DFT results

pristine W(110), reaction C6H13S* → C6H13* + S* at a full inhibitor layer of hexanethiol (bound by HexSH → C6H13S* + ½ H2; 6.1 per nm²), 1.48 nm² cell by transition-state theory on r²SCAN+rVV10 (remark: this method missed its lab check on layers' densities and losses; the reference surface relaxed to a lower form) => E_a(forward, 250 °C) in the Arrhenius rate law 0.48 eV, log10 of the forward pre-exponential factor (in s⁻¹) at 250 °C 13.1, log10[k₊ (s⁻¹)] for the forward reaction at 250 °C 8.5, lg(r_f / s⁻¹) per site, reverse reaction excluded, T = 250 °C 8.5
amorphous HfO2 with 6.7 OH per nm², reaction C2H5* → C2H4 + H* at a full inhibitor layer of iodoethane (bound by EtI → C2H5* + I*; 1.7 per nm²), 1.19 nm² cell by transition-state theory on rev-vdW-DF2//r²SCAN+rVV10 (remark: r2SCAN+rVV10 missed its lab check on layers' densities and losses; one patch of a glass that a learned potential made) => E_a(forward, 250 °C) in the Arrhenius rate law 1.83 eV, log10[k₊ (s⁻¹)] for the forward reaction at 250 °C -4.6, log10 of the reverse rate constant in s⁻¹ at 250 °C 3.3, Arrhenius activation energy for desorption of the gaseous product at 250 °C 0.33 eV, log10 of the desorption rate constant of the gaseous product in s⁻¹ at 250 °C 11.9